With DFT-LDA, we obtain for CoIr3Pt4Si4 (I-42m) a density of states within about 0.4 eV of the Fermi level of 0.563 states/eV per atom. Calculations on the (100) face of Cs2GeI4 (I4/mmm) (film thickness 8.7 Å) with DFT-LDA yield an ionization energy of 4.77 eV. Calculations on the (101) face of Ti4CoGe3 (I4/mcm) (film thickness 8.8 Å) with SevenNet-0 (machine-learned potential) yield a surface energy of 1.65 J/m2. Calculations on a neutral Ta vacancy (site 1 of 2) in HfTa2TiO8 (Cm) (36-atom cell, from the pure elements) with r2SCAN meta-GGA yield a defect formation energy of 1.06 eV. With GGA-PBEsol, we obtain for the point defect Pd_{Au} in ZrAu2 (I4/mmm) (sublattice concentration 1/18) a density of states within about 0.4 eV of the Fermi level of 0.478 states/eV per atom. With SevenNet-l3i5 (machine-learned potential), we obtain for the point defect Pt_{Ru} (5-fold site) in LaRu2Sb2 (Cmme) (sublattice concentration 1/12) a substitution energy of -1.20 eV. Calculations on the (10-10) face of Mn3Rh2Pt (P-3m1) (film thickness 7.4 Å) with GGA-PBEsol yield a mean distance to the nearest neighbour of 2.511 Å, a distance between the film's outermost nuclei of 6.204 Å and a shortest distance between two atoms of 2.381 Å. With GAM, we obtain for the (11-20) face of RbK2Bi (P-6m2) (film thickness 15.4 Å) (remark: doubtful: it includes the strain energy of another functional's geometry) a surface energy of 0.19 J/m2.